Calculated properties

Task: estimate the r²SCAN result for Sr<sub>2</sub>Fe<sub>2</sub>OSe<sub>2</sub>F<sub>2</sub> in I4/mmm.
Answer: bulk modulus divided by modulus of rigidity 1.83, v<sub>l</sub> 4.89 km/s, transverse acoustic velocity 2.75 km/s, average acoustic velocity 3.06 km/s, Debye characteristic temperature 352 K and κ<sub>L</sub>,min 0.86 W/(m K)

Q: What does r²SCAN give for Ru2MnSb in Fm-3m (remark: metallic, and in good metals electrons carry most of the heat)?
A: The bulk modulus divided by modulus of rigidity is 1.98, the v<sub>l</sub> is 5.80 km/s, the transverse acoustic velocity is 3.19 km/s, the average acoustic velocity is 3.55 km/s, the Debye characteristic temperature is 429 K and the κ<sub>L</sub>,min is 1.1 W/(m K).